DFT results

When neutral interstitial zirconium ($\mathrm{Zr_{i}}$) in Al$_4$HfZr$_2$C$_6$ (R-3m) (pure-element reservoirs, 52-atom supercell) is calculated with GGA-PBEsol, the formation energy is 1.11 eV.
When a vanadium-for-tungsten substitution (6-fold site) in W$_2$Mo$_4$C$_5$Si (P3m1) (16.7% V doping) is calculated with r²SCAN+SOC, the density of states within about 0.4 eV of the Fermi level is 0.347 states/eV per atom.
We ran AM05 on the BaLa$_2$O$_2$ (100) surface (I4/mmm) (slab thickness = 8.3 Å) and found that its work function is 0.69 eV.
When the TlHClBr (010) surface (Cm) (slab thickness = 10.0 Å) is calculated with HSE06 hybrid DFT, the calculated band gap is 4.52 eV.
When a tantalum-for-tungsten substitution (TaW) in W$_4$MoO$_{12}$ (I4/mmm) (site fraction 1/8) is calculated with GGA-PBEsol (remark: doubtful), the net spin moment of the cell is 3.05 μB.
When a neutral vacant titanium site ($\mathrm{Va_{Ti}}$) (next to 10 Si) in Ti$_3$VGeSi$_7$ (P2) (36-site supercell) is calculated with HSE06 hybrid DFT, the density of states within about 0.4 eV of the Fermi level is 0.315 states/eV per atom.
When a germanium-for-indium substitution (GeIn) in inverse perovskite Ti$_3$InN (25% Ge doping) is calculated with GGA-PBEsol (remark: doubtful), the mean distance from the doped site to its 12 nearest neighbours is 2.868 Å.
When a film, in (100) orientation, of Rh$_2$InSn (parent-cubic {110} orientation, with a thickness of about 9 Å) is calculated with GGA-PBEsol, the calculated band gap is 0.00 eV.
We ran HSEsol on the HfNb$_2$IrO$_8$ (100) surface (Cmmm) (slab thickness = 10.2 Å) and found that its calculated band gap is 0.00 eV.
When a neutral vacant manganese site (VMn) in cubic perovskite rubidium manganese trichloride (pure-element reservoirs, 40-atom supercell) is calculated with DFT-LDA (remark: doubtful: it includes the strain energy of another functional's geometry), the formation energy is 0.87 eV.
When a neutral vacant lead site (VPb) in La$_5$Pb$_3$Se (P6$_3$/mcm) (pure-element reservoirs, 36-atom supercell) is calculated with r²SCAN+SOC (remark: doubtful: it includes the strain energy of another functional's geometry), the formation energy is 3.35 eV.
We ran r2SCAN meta-GGA on the (311) surface of Ag (Fm-3m) (12.2 Å film) and found that its work function is 4.13 eV. In experiments on Ag (Fm-3m), the work function is 4.6 eV.
We ran GGA-PBEsol on neutral tin on the zinc site (SnZn) in CdZn$_3$Sn$_2$O$_8$ (R-3m) (28-site supercell) and found that its calculated gap between filled and empty levels is 0.000 eV.
We ran r2SCAN meta-GGA on Mo$_2$NiAl$_5$ (P4/mmm) and found that its lattice constant a is 3.747 Å and its lattice constant c is 8.166 Å.
We ran r²SCAN+SOC on neutral niobium on the tantalum site (NbTa) in TiTaNbIr (F-43m) (32-site supercell) and found that its density of states within about 0.4 eV of the Fermi level is 0.772 states/eV per atom.
When a neutral vacant tin site (VSn) (next to 4 Ge) in SnGe$_4$Si (Pm) (pure-element reservoirs, 24-atom supercell) is calculated with r2SCAN meta-GGA, the formation energy is 2.43 eV.
We ran GGA-PBEsol on the RbTlI$_2$ (10-10) surface (R-3m) (slab thickness = 5.8 Å) (remark: doubtful: a label or description may not fit the structure that was computed) and found that its electron affinity is 2.61 eV.
When the (100) surface of Si7C (I-42m) (5.2 Å film) is calculated with DFT-LDA, the ionization energy is 4.53 eV.
When the Cu3Au-type PtNi$_3$ (311) surface (slab thickness = 4.3 Å) is calculated with MEAM (force field), the surface energy is 2.17 J/m².
When the KTlO$_2$ (11-20) surface (R-3m) (slab thickness = 5.2 Å) is calculated with GGA-PBEsol, the electron affinity is 3.17 eV.
When Sr$_3$RuO$_5$ (Immm) is calculated with GGA-PBEsol, the magnetic moment is 0.05 μB per atom.
When a two-dimensional (2D) nanosheet of In$_2$S$_2$Se (R-3m) (1L nanosheet) is calculated with rVV10, the cleavage energy is 0.38 J/m².
We ran HISS on a sheet of Bi2Sb4SeTe8 (remark: doubtful) and found that its electron affinity is 4.29 eV.
We ran DFT-LDA on the USbS (100) surface (P4/nmm) (slab thickness = 10.0 Å) and found that its work function is 4.13 eV.
We ran HSE06 hybrid DFT on MnV$_5$B$_8$ (C2) and found that its density of states within about 0.4 eV of the Fermi level is 0.236 states/eV per atom, its spin polarisation near the Fermi level is 1.29 % and its largest spin moment on one atom is 3.233 μB.
When Ti$_4$Cu$_3$Ag$_3$ (Amm2) is calculated with r²SCAN+D3(BJ)-ATM (remark: not the ground state), the magnetic moment is 0.32 μB per atom.
We ran r2SCAN meta-GGA on the NbW$_3$Mo (010) surface (Fmm2) (slab thickness = 4.5 Å) and found that its mean distance to the nearest neighbour is 2.578 Å, its distance between the film's outermost nuclei is 2.431 Å and its shortest distance between two atoms is 2.500 Å.
We ran WC on the Ca$_2$AlF$_8$ (100) surface (C2/m) (slab thickness = 4.4 Å) (remark: doubtful: it includes the strain energy of another functional's geometry) and found that its surface energy is 0.59 J/m².
We ran HSE06 hybrid DFT on the Nb$_4$W$_2$Mo$_3$ (11-20) surface (P-3m1) (slab thickness = 4.5 Å) (remark: doubtful: it includes the strain energy of another functional's geometry) and found that its surface energy is 3.02 J/m².
We ran r²SCAN+SOC on W substituting for Hf in HfTi5N5 (C2/m) (1 in 4) (remark: doubtful: it includes the strain energy of another functional's geometry) and found that its substitution energy is 3.55 eV.
When Fe$_2$Co$_5$Ni$_4$Pd (C2/m) is calculated with PET-OMat-S (machine-learned potential), the formation energy is -0.01 eV per atom.
We ran r²SCAN+rVV10 on orthorhombic tungsten ditelluride and found that its density of states within about 0.4 eV of the Fermi level is 0.225 states/eV per atom.